Q: What does PET-MAD-S 1.6 (machine-learned potential) give for a sheet of Mo2SSe3 (+0.8% biaxial strain in its plane)?
A: The strain energy E$_{s}$ is 1.609 meV atom⁻¹ and the mean normal membrane stress (tension positive) is 1.000 N/m.

Task: estimate the PBE+D3(BJ) result for Ge1 S2 Se1 Sn2 Te3 (P3m1, trigonal).
Answer: Fermi-level density of states 0.480 states/eV per atom

Task: estimate the PBEsol+SOC result for C5 Ti8 (R$\bar{3}$m, rhombohedral).
Answer: density of electronic states g(E) within roughly 0.4 eV on either side of the Fermi level 0.505 states/eV per atom

Task: estimate the PBE+U result for Ag3 Ca1 O12 V4 (Im$\bar{3}$, cubic).
Answer: a-axis lattice constant 7.576 Å

Task: estimate the DFT (PBEsol) result for PtPdNi2 (C2/m).
Answer: smallest first-neighbour distance of palladium 2.594 Å and longest Pd–neighbour distance in the first coordination sphere 2.666 Å

Experiment gives GaAs (zincblende, F-43m) at ambient pressure a band gap of 1.43 eV.
Q: What does GW (G₀W₀@PBEsol) give for 2H-gallium arsenide (at 2 GPa)?
A: The theoretical bandgap is 1.34 eV.

Q: What does r2SCAN+D3(BJ) give for double perovskite strontium magnesium molybdate (I4/m, tetragonal) (+2.4% [100] uniaxial strain)?
A: The strain energy E$_{s}$ is 4.594 meV atom⁻¹ and the σ (uniaxial, tension positive) is 4.980 GPa.

Q: What does DFT (PBEsol) give for Co1 Cu2 Pt2 Rh1 (Pmm2, orthorhombic)?
A: The density of electronic states g(E) within roughly 0.2 eV on either side of the Fermi level is 1.172 states/eV per atom, the spin polarisation in the vicinity of the Fermi level is -35.98 % and the maximum spin magnetic moment on a single atom is 1.866 μ_B.